Al<sub>5</sub>BN<sub>6</sub> (No. 146), +1% biaxial strain in the (0001) plane, other dimensions held
functional: PBEsol
mean electron mass: 0.34 m_e

BaCeO2F2 (R3m), +1% biaxial strain in the (10-10) plane
functional: PET-OMat-S (machine-learned potential)
volume: 17.1 Å³/atom

VAg<sub>3</sub> (No. 221), +1% uniaxial strain along [111], other dimensions held
functional: PW91
density of states within about 0.2 eV of the Fermi level: 0.709 states/eV per atom
mean Fermi velocity: 3.346 10⁵ m/s
spin polarisation near the Fermi level: 33.78 %
largest spin moment on one atom: 2.628 μB

Co<sub>2</sub>InCrO<sub>5</sub> (No. 194)
functional: PBE+U
largest spin moment on one atom: 3.070 μB